Simulation summary

When the reaction O-H* + HfCp(OMe)3 → O-Hf(C5H5)(OMe)2* + MeOH (HfCp(OMe)3 = (cyclopentadienyl)trimethoxohafnium) at a full inhibitor layer of (dimethylamino)trimethylsilane (bound by SiMe3(NMe2) + H* → SiC3H9* + C2H7N; 2.5 per nm²) on OH-terminated amorphous HfO2 (6.7 OH nm⁻²) (1.19 nm² surface unit cell, gas-phase pressure of 10 Pa) is calculated with transition-state theory on r2SCAN+rVV10 (remark: not checked against measurements; one patch of a glass that a learned potential made; with estimated vibrations), the log10 of the net rate per site in s⁻¹ at 150 °C, ignoring competing reactions is -9.4, the log10 of the net rate per site in s⁻¹ at 250 °C, ignoring competing reactions is -9.0 and the log10 of the net rate per site in s⁻¹ at 350 °C, ignoring competing reactions is -8.7.